Simulation summary

h-BN [P6₃/mmc, No. 194], (Hᵢ + Hᵢ) complex, at the measured lattice, charge 0, atom: B with 3 N at 1.45 Å, 2.3 Å from the defect by r2SCAN -> ground-state Bader charge of B 2.22 e, Bader charge difference Δq of B (defective minus pristine crystal) 0.00 e